First-principles data

## non-crystalline InGaZnO<sub>4</sub> formed by cooling at 270 kelvin per picosecond, Ga atom (bonded to 4 O; 3.59 Å from the defect) at an O vacancy holding one H (charge +1; as H on metal; the missing O was bonded to 2 In and 1 Ga; nearest metals Ga at 1.5 Å, In at 2.2 Å, In at 2.7 Å, Ga at 3.5 Å and Ga at 3.6 Å)
r2SCAN meta-GGA results
remark: not checked against measurements; a learned potential made the glass; without the cell's charged background, about 0.2 eV higher per unit of positive charge; with the core hole its sign may differ
Ga 1s BE shift (initial state only) vs. mean Ga BE of the defect-free film: 0.18 eV
ΔE<sub>B</sub>(Ga 1s, initial state) with respect to the same site in the defect-free cell: -0.07 eV